Simulation summary

harmonic transition-state theory on rev-vdW-DF2 gives the dissociation step *Mo(PF2)(PF3)3 → *Mo(PF2)(PF3)2 + *PF3 on the (110) facet of Mo (remark: this method missed its lab check on barriers; no saddle, as the path falls straight to the products) a decadic logarithm of the forward rate coefficient in s⁻¹ at 200 °C of 10.6, a decadic logarithm of the forward rate coefficient in s⁻¹ at 300 °C of 11.1, a decadic logarithm of the forward rate coefficient in s⁻¹ at 400 °C of 11.5 and a log10 of the reverse rate constant in s⁻¹ at 300 °C, per site at unit coverages of 7.7.
harmonic transition-state theory on rev-vdW-DF2 predicts that the reaction RuO3* → RuO2* + O* on Ru(0001) precovered with 3.9 C per nm² (1.02 nm² cell) (remark: this method missed its lab check on clean surfaces' barriers; the layer rearranges into a higher form than its reference, and a lower one may exist; an adsorbed state may be short-lived; the search may have missed a lower arrangement of the layer) has a decadic logarithm of the forward rate coefficient in s⁻¹ at 200 °C of 12.3, a decadic logarithm of the forward rate coefficient in s⁻¹ at 300 °C of 12.5 and a decadic logarithm of the forward rate coefficient in s⁻¹ at 400 °C of 12.6.
harmonic transition-state theory on r2SCAN+rVV10//rev-vdW-DF2 predicts that the reaction Rh(hfac)(CO)2* → Rh(CF3C(O)CC(CF3)O)(CO)2* + H* on Rh(111) (hfac: hexafluoroacetylacetonate) (remark: the same calculation in rev-vdW-DF2 missed its lab check on barriers; the slab's lower magnetic state isn't used) has a decadic logarithm of the forward rate coefficient in s⁻¹ at 200 °C of -0.8, a decadic logarithm of the forward rate coefficient in s⁻¹ at 300 °C of 1.7, a decadic logarithm of the forward rate coefficient in s⁻¹ at 400 °C of 3.5, a log10 of the reverse rate constant in s⁻¹ at 300 °C, per site at unit coverages of 2.7 and a log₁₀ of the surface reaction probability per collision from the gas phase at 300 °C of 0.0.